Relaxed structures from a DFT study of In on Al's site at the Al core of the 90° Shockley partial in AlAs (F-43m)

They can include metastable forms and reference structures, such as a clean host or a free molecule. Learned potentials proposed many of the starting structures, and made any amorphous part.

The defect in the dipole's cell (Al287As288In, charge +2), relaxed in r2SCAN:
576
Lattice="19.6482 -19.728 0.0167 22.0094 19.728 -0.0284 0 0 16.0645" pbc="T T T"
Al 22.723 -16.022 0.018
As 15.68 -13.562 0.011
As 22.626 -13.561 0.011
Al 18.006 -12.739 0.009
Al 24.907 -12.685 0.012
As 10.988 -10.275 0.022
As 24.891 -10.238 0.005
As 27.225 -6.986 0.002
Al 29.537 -6.21 0.019
Al 8.61 -6.147 0.022
As 8.521 -3.69 0.028
As 29.605 -3.744 0.014
Al 3.813 -2.867 0.011
Al 1.105 0.416 0.014
As 35.475 2.829 0.008
Al 37.801 3.704 -0.014
Al 16.695 3.769 -0.005
As 30.65 6.113 0.037
As 16.757 6.205 0.004
As 23.636 6.174 -0.006
Al 19.056 7.009 -0.004
Al 25.966 6.988 0.001
Al 32.988 6.963 0.003
As 12.153 9.435 -0.011
As 19.069 9.457 0.003
As 25.999 9.45 -0.002
Al 14.457 10.226 0.026
Al 21.37 10.285 -0.006
Al 28.326 10.271 0.012
As 21.325 12.743 -0.01
As 28.298 12.737 -0.005
Al 16.722 13.485 -0.005
Al 23.632 13.566 -0.012
As 23.513 16.025 -0.024
Al 18.888 16.829 -0.024
As 3.448 -0.417 0.072
Al 7.905 0.413 0.074
Al 30.635 3.632 0.096
As 14.431 12.669 0.072
Al 31.923 -3.018 0.228
Al 13.973 0.624 0.247
As 32.479 -0.611 0.742
Al 11.658 0.625 1.4
As 34.78 -0.618 1.747
As 12.263 -3.583 1.874
As 28.848 -0.472 1.936
Al 24.388 0.433 1.922
As 10.969 2.947 1.942
As 16.978 -16.847 2.014
Al 19.289 -16.017 2.02
As 19.171 -13.559 2.017
As 26.059 -13.522 1.996
Al 14.477 -12.77 2.021
Al 21.479 -12.736 2.016
As 14.475 -10.286 2.017
As 21.448 -10.276 2.01
As 28.331 -10.262 1.999
Al 16.813 -9.461 2.012
Al 30.646 -9.513 2.008
Al 9.829 -9.414 2.035
Al 23.751 -9.44 2.013
As 30.641 -7.083 2.013
As 16.86 -6.99 2.01
As 23.785 -6.984 2.006
As 9.845 -6.92 2.024
Al 19.197 -6.17 2.006
Al 26.093 -6.175 2.006
Al 12.191 -6.077 1.96
As 5.033 -3.674 2.026
As 19.337 -3.706 2.003
As 26.194 -3.714 1.996
Al 35.151 -3.05 2.015
Al 21.678 -2.861 1.993
Al 28.502 -2.93 2.012
Al 14.704 -2.832 1.972
As 15.295 -0.436 2.017
As 22.041 -0.411 1.964
Al 17.566 0.415 2.002
Al 39.328 0.431 1.971
As 4.222 2.867 2.003
As 17.776 2.871 1.996
As 24.696 2.882 1.986
Al 34.198 3.582 2.018
Al 20.081 3.712 1.998
Al 27.064 3.684 1.998
Al 6.477 3.76 1.968
Al 13.23 3.819 1.963
As 34.148 6.077 2.002
As 13.296 6.246 2.003
As 20.181 6.167 2.003
As 27.141 6.151 2.006
Al 8.699 7.031 1.963
Al 15.607 7 2.008
Al 22.492 7.004 2.003
Al 29.487 6.958 2.048
As 15.614 9.439 2.029
As 29.515 9.444 2.02
As 22.523 9.464 2.004
Al 17.911 10.259 2.011
Al 24.841 10.289 2.005
As 17.87 12.71 2.013
As 24.811 12.753 1.999
Al 20.16 13.549 2
Al 27.132 13.588 2.004
As 20.041 16.007 1.986
Al 22.328 16.849 1.983
As 22.002 19.304 1.99
Al 32.933 -6.305 2.121
Al 7.355 -2.803 2.062
Al 4.642 0.423 2.063
As 7.027 -0.352 2.207
As 31.764 2.782 2.151
As 32.891 -3.87 2.264
Al 31.08 0.412 2.473
As 11.81 -0.388 3.714
Al 11.195 -2.771 3.936
As 38.116 -0.427 3.915
Al 14.104 0.416 3.947
Al 27.704 0.419 3.894
Al 35.738 0.415 3.884
As 14.333 2.875 3.947
Al 9.844 3.821 3.947
As 20.444 -16.854 4.026
Al 22.741 -16.023 4.03
As 15.676 -13.57 4.023
As 22.627 -13.568 4.024
Al 18.002 -12.744 4.022
Al 24.919 -12.735 4.017
As 10.992 -10.284 4.035
As 17.978 -10.281 4.018
As 24.88 -10.285 4.016
Al 20.299 -9.458 4.017
Al 27.18 -9.485 4.01
Al 13.315 -9.414 4.016
As 20.342 -6.996 4.012
As 27.182 -7.047 4.013
As 13.339 -6.918 3.999
Al 29.498 -6.336 4.021
Al 22.656 -6.158 4.01
Al 15.702 -6.15 4.014
Al 8.686 -6.025 4.031
As 29.49 -3.917 4.004
As 36.285 -3.774 4.046
As 15.815 -3.68 4.011
As 22.787 -3.699 4.003
As 8.721 -3.505 4.034
Al 3.798 -2.875 4.025
Al 18.201 -2.871 4.008
Al 25.105 -2.872 4
As 3.467 -0.42 4.037
As 18.628 -0.43 4.024
As 25.401 -0.417 3.971
Al 1.135 0.422 4.007
Al 20.959 0.426 4.003
As 28.213 2.841 4.029
As 21.211 2.879 4.005
As 35.451 2.856 4.007
As 7.564 3.009 4
Al 16.634 3.702 3.986
Al 23.544 3.716 3.998
Al 37.794 3.697 3.986
As 16.725 6.153 4.012
As 23.649 6.178 4.007
As 9.85 6.255 3.964
Al 12.148 7.034 3.999
Al 19.031 6.98 4.007
Al 25.98 7.002 4.011
Al 32.991 6.952 4.018
As 19.056 9.433 4.013
As 12.147 9.464 4.015
As 26.023 9.474 4.01
Al 14.464 10.214 4.042
Al 21.359 10.272 4.011
Al 28.354 10.315 4.019
As 21.318 12.73 4.007
As 28.362 12.804 4.006
Al 16.723 13.499 4.029
Al 23.624 13.558 4.004
As 23.503 16.017 3.993
Al 18.882 16.849 3.983
Al 30.623 3.626 4.148
As 30.647 6.107 4.08
As 14.448 12.647 4.088
Al 31.702 -3.044 4.266
Al 8.053 0.614 4.279
As 31.188 -0.625 4.8
Al 10.39 0.669 5.385
As 28.877 -0.618 5.775
As 34.808 -0.484 5.924
Al 39.297 0.418 5.933
As 10.962 2.987 5.943
Al 13.237 3.763 5.918
As 16.957 -16.855 6.024
Al 19.277 -16.026 6.03
As 19.162 -13.567 6.032
As 26.059 -13.518 6.039
Al 14.512 -12.73 6.032
Al 21.473 -12.744 6.03
As 14.491 -10.258 6.021
As 21.44 -10.284 6.027
As 28.334 -10.264 6.02
Al 16.825 -9.45 6.026
Al 23.743 -9.452 6.018
Al 30.644 -9.498 6.043
Al 9.83 -9.418 6.041
As 16.869 -6.985 6.016
As 23.771 -6.999 6.019
As 9.844 -6.922 6.035
Al 19.204 -6.17 6.02
Al 26.08 -6.208 6.021
Al 12.187 -6.079 6.026
As 26.156 -3.757 6.016
As 5.016 -3.703 6.024
As 19.343 -3.708 6.012
As 12.245 -3.576 6.035
Al 28.466 -3.037 6.001
Al 14.671 -2.881 6.041
Al 21.684 -2.865 6.014
Al 35.126 -2.947 6.035
Al 7.332 -2.833 6.02
As 15.114 -0.431 6.007
As 22.038 -0.417 6.021
Al 17.494 0.42 6.009
Al 24.36 0.444 6
As 4.222 2.875 6.029
As 17.737 2.871 6.008
As 24.678 2.891 6.014
Al 20.067 3.704 6.008
Al 27.034 3.707 6.015
Al 34.275 3.693 6.05
Al 6.483 3.765 6.026
As 13.289 6.198 5.996
As 20.17 6.16 6.016
As 27.132 6.169 6.025
As 34.196 6.157 6.025
Al 8.704 7.024 5.984
Al 15.595 6.984 6.015
Al 22.487 6.993 6.014
As 15.608 9.424 6.048
As 22.518 9.453 6.017
As 29.51 9.46 6.034
Al 17.91 10.24 6.022
Al 24.837 10.277 6.017
As 17.877 12.688 6.025
As 24.804 12.739 6.01
Al 20.159 13.551 6.012
Al 27.124 13.566 6.009
As 20.039 16.013 5.995
Al 22.327 16.853 5.997
As 22.001 19.311 5.969
As 30.64 -7.062 6.051
Al 32.942 -6.298 6.108
As 6.809 -0.423 6.111
Al 4.51 0.419 6.08
Al 29.475 6.981 6.064
As 32.908 -3.859 6.194
As 31.943 2.832 6.171
Al 32.596 0.454 6.486
As 10.481 -0.329 7.823
As 25.56 -0.416 7.948
Al 27.945 0.422 7.91
Al 35.964 0.395 7.885
Al 9.844 3.808 7.945
As 20.433 -16.855 8.04
Al 22.728 -16.019 8.044
As 15.679 -13.562 8.043
As 22.628 -13.559 8.038
Al 18.005 -12.738 8.043
Al 24.909 -12.683 8.026
As 17.977 -10.274 8.039
As 24.892 -10.238 8.027
Al 20.299 -9.454 8.036
Al 13.323 -9.442 8.034
Al 27.2 -9.442 8.024
As 13.364 -6.963 8.013
As 20.341 -6.99 8.033
As 27.226 -6.991 8.03
Al 15.717 -6.174 8.03
Al 22.66 -6.161 8.03
Al 8.624 -6.132 8.042
As 36.278 -3.799 8.022
As 8.548 -3.663 8.037
As 15.854 -3.707 8.024
As 22.794 -3.696 8.025
As 29.605 -3.745 8.046
Al 3.812 -2.872 8.04
Al 18.221 -2.885 8.023
Al 25.117 -2.861 8.019
Al 10.871 -2.797 7.983
As 18.577 -0.434 8.019
As 38.267 -0.437 7.974
Al 1.092 0.416 8.036
Al 8.009 0.425 8.038
Al 20.908 0.426 8.011
Al 14.458 0.655 8.022
As 35.474 2.828 8.04
As 7.622 2.882 8.014
As 21.191 2.876 8.019
As 28.243 2.861 8.001
As 14.311 3.028 8.005
Al 16.67 3.749 8.019
Al 23.527 3.718 8.02
Al 37.799 3.704 8.017
As 9.846 6.236 7.995
As 16.729 6.185 8.03
As 23.634 6.175 8.027
Al 12.154 6.992 8.008
Al 19.041 6.993 8.026
Al 25.967 6.99 8.034
Al 32.988 6.964 8.036
As 12.154 9.425 8.022
As 19.058 9.443 8.034
As 26.002 9.454 8.03
Al 21.363 10.277 8.025
Al 28.331 10.279 8.042
As 21.321 12.736 8.021
As 28.309 12.749 8.026
Al 16.721 13.482 8.026
Al 23.629 13.561 8.018
As 23.512 16.021 8.006
Al 18.885 16.827 8.007
As 10.988 -10.274 8.055
Al 29.537 -6.211 8.051
As 3.43 -0.424 8.088
Al 30.636 3.632 8.129
As 30.65 6.113 8.069
Al 14.457 10.221 8.057
As 14.429 12.664 8.104
Al 31.922 -3.019 8.26
As 32.479 -0.612 8.774
As 34.78 -0.619 9.78
As 12.242 -3.615 9.928
As 16.978 -16.847 10.044
Al 19.29 -16.017 10.049
As 19.173 -13.56 10.048
As 26.052 -13.501 10.016
Al 21.482 -12.737 10.046
As 14.475 -10.286 10.047
As 21.45 -10.278 10.041
As 28.331 -10.255 10.03
Al 16.812 -9.459 10.049
Al 30.649 -9.514 10.04
Al 23.753 -9.444 10.042
As 30.642 -7.083 10.044
As 23.788 -6.988 10.037
Al 19.197 -6.17 10.042
Al 26.096 -6.179 10.035
Al 12.184 -6.107 9.999
As 19.333 -3.704 10.043
As 26.196 -3.718 10.027
Al 35.151 -3.05 10.047
Al 14.666 -2.883 10.002
Al 21.676 -2.864 10.029
Al 28.503 -2.931 10.045
As 28.852 -0.473 9.97
As 15.13 -0.43 10.044
As 22.021 -0.413 10.011
Al 17.497 0.422 10.025
Al 24.376 0.431 9.96
Al 39.324 0.43 10
Al 10.918 0.646 9.996
As 4.227 2.876 10.03
As 17.74 2.872 10.028
As 24.691 2.879 10.017
As 10.904 3.042 10.022
Al 20.065 3.707 10.027
Al 27.061 3.681 10.03
Al 6.474 3.788 9.993
As 27.138 6.149 10.037
As 34.148 6.078 10.034
As 13.28 6.209 10.036
As 20.168 6.162 10.035
Al 8.694 7.04 9.998
Al 15.595 6.983 10.047
Al 22.484 6.998 10.034
As 22.517 9.458 10.035
Al 17.905 10.248 10.043
Al 24.836 10.284 10.037
As 17.866 12.701 10.044
As 24.807 12.747 10.03
Al 20.156 13.544 10.031
Al 27.128 13.578 10.035
As 20.039 16.002 10.016
Al 22.326 16.846 10.013
As 21.997 19.301 10.016
Al 14.478 -12.769 10.052
Al 9.824 -9.418 10.067
As 16.857 -6.986 10.051
As 9.833 -6.922 10.056
As 5.027 -3.686 10.057
Al 7.35 -2.828 10.065
As 6.985 -0.389 10.082
Al 4.617 0.431 10.062
Al 34.199 3.582 10.051
Al 13.226 3.779 10.07
Al 29.485 6.956 10.08
As 15.606 9.423 10.06
As 29.511 9.441 10.052
Al 32.934 -6.305 10.153
As 31.766 2.782 10.184
As 32.892 -3.871 10.296
Al 31.082 0.412 10.507
As 11.877 -0.48 11.912
As 38.12 -0.426 11.95
Al 27.704 0.418 11.924
Al 35.741 0.415 11.917
As 24.881 -10.283 12.048
Al 20.301 -9.46 12.049
Al 27.18 -9.482 12.044
As 20.344 -6.998 12.044
As 27.183 -7.045 12.045
As 13.338 -6.927 12.036
Al 22.659 -6.163 12.042
As 29.492 -3.917 12.036
As 22.788 -3.704 12.035
Al 11.16 -2.863 12.007
Al 18.184 -2.867 12.042
Al 25.106 -2.876 12.031
As 3.464 -0.422 12.046
As 25.402 -0.421 12
Al 1.133 0.42 12.029
Al 20.894 0.424 12.03
As 14.336 2.887 12.036
As 21.195 2.874 12.031
As 35.453 2.856 12.039
As 7.535 3.114 12.041
Al 16.643 3.709 12.048
Al 23.533 3.71 12.026
Al 37.796 3.696 12.018
As 23.642 6.172 12.036
As 9.85 6.314 12.018
Al 12.16 7.041 12.046
Al 19.029 6.98 12.044
Al 25.975 6.997 12.042
Al 32.99 6.952 12.05
As 19.053 9.432 12.047
As 12.155 9.469 12.046
As 26.018 9.468 12.041
Al 21.356 10.27 12.043
As 21.316 12.729 12.038
As 28.353 12.794 12.04
Al 23.622 13.556 12.035
As 23.501 16.015 12.023
Al 18.884 16.849 12.015
As 20.444 -16.855 12.055
Al 22.74 -16.021 12.061
As 15.677 -13.57 12.055
As 22.627 -13.567 12.055
Al 18.004 -12.745 12.054
Al 24.919 -12.732 12.052
As 10.99 -10.284 12.067
As 17.98 -10.282 12.051
Al 13.316 -9.421 12.05
Al 29.499 -6.335 12.052
Al 15.694 -6.135 12.051
Al 8.673 -6.036 12.069
As 36.286 -3.773 12.077
As 15.794 -3.654 12.054
As 8.685 -3.509 12.074
Al 3.795 -2.878 12.056
As 18.524 -0.415 12.071
Al 14.13 0.446 12.101
As 28.212 2.84 12.059
Al 9.805 3.9 12.061
As 30.646 6.106 12.112
As 16.721 6.157 12.051
Al 14.469 10.217 12.077
Al 28.35 10.307 12.052
As 14.451 12.649 12.119
Al 16.725 13.5 12.061
In 8.197 0.574 12.234
Al 30.623 3.625 12.18
Al 31.703 -3.044 12.298
As 31.19 -0.625 12.832
Al 10.509 0.621 13.596
As 28.878 -0.618 13.806
As 16.867 -6.98 14.045
Al 19.203 -6.166 14.049
As 26.157 -3.757 14.048
As 19.338 -3.705 14.039
Al 28.467 -3.037 14.033
Al 21.678 -2.865 14.041
As 34.81 -0.483 13.957
As 22.019 -0.416 14.03
Al 24.347 0.442 14.02
Al 39.307 0.419 13.967
As 24.673 2.888 14.041
As 10.971 2.988 13.995
Al 20.068 3.7 14.043
Al 27.03 3.704 14.044
Al 13.265 3.765 14.048
As 13.291 6.203 14.039
As 20.171 6.158 14.049
Al 8.693 7.046 14.042
Al 22.486 6.991 14.046
As 22.516 9.45 14.049
Al 24.834 10.271 14.049
As 24.796 12.732 14.043
Al 20.161 13.554 14.045
Al 27.114 13.555 14.043
As 20.041 16.016 14.027
Al 22.33 16.855 14.03
As 22.014 19.314 14.005
As 16.959 -16.856 14.056
Al 19.279 -16.028 14.062
As 19.164 -13.569 14.064
As 26.049 -13.501 14.085
Al 14.513 -12.731 14.064
Al 21.475 -12.746 14.064
As 14.492 -10.26 14.055
As 21.442 -10.286 14.06
As 28.33 -10.247 14.06
Al 23.745 -9.455 14.055
Al 30.645 -9.493 14.075
Al 9.826 -9.42 14.074
Al 16.825 -9.447 14.055
As 30.641 -7.057 14.082
As 23.773 -7.002 14.053
As 9.837 -6.925 14.073
Al 32.944 -6.296 14.139
Al 26.081 -6.208 14.054
Al 12.186 -6.097 14.068
As 4.997 -3.719 14.058
As 12.251 -3.604 14.085
Al 35.128 -2.946 14.067
Al 7.305 -2.841 14.087
Al 14.662 -2.811 14.09
Al 4.488 0.417 14.095
Al 17.388 0.422 14.1
As 4.208 2.875 14.063
As 17.75 2.865 14.051
Al 34.276 3.693 14.082
Al 6.46 3.783 14.086
As 27.129 6.166 14.056
As 34.196 6.156 14.057
Al 15.599 6.987 14.065
Al 29.473 6.977 14.095
As 15.611 9.428 14.083
As 29.507 9.456 14.067
Al 17.912 10.243 14.058
As 17.879 12.691 14.057
As 32.91 -3.857 14.226
As 6.748 -0.453 14.2
As 15.005 -0.359 14.218
As 31.943 2.832 14.203
Al 32.597 0.454 14.518
As 10.2 -0.422 15.804
Al 27.943 0.423 15.938
Al 35.967 0.396 15.918
As 15.854 -3.701 16.049
Al 25.116 -2.86 16.049
Al 10.835 -2.815 15.992
As 18.597 -0.434 16.037
As 25.557 -0.414 15.969
As 38.273 -0.435 16.007
Al 20.913 0.427 16.031
As 7.62 2.884 16.049
As 28.241 2.861 16.031
Al 9.863 3.79 16.022
As 9.847 6.227 16.027
Al 12.152 7.003 16.048
As 20.429 -16.857 16.075
As 17.977 -10.274 16.067
Al 20.3 -9.454 16.067
Al 13.324 -9.444 16.068
Al 27.198 -9.435 16.065
As 13.369 -6.967 16.052
As 20.34 -6.99 16.061
Al 15.718 -6.162 16.058
Al 22.659 -6.159 16.061
As 36.28 -3.796 16.055
As 22.792 -3.694 16.052
Al 18.216 -2.877 16.054
As 21.201 2.877 16.051
As 14.409 3.019 16.055
Al 23.531 3.718 16.051
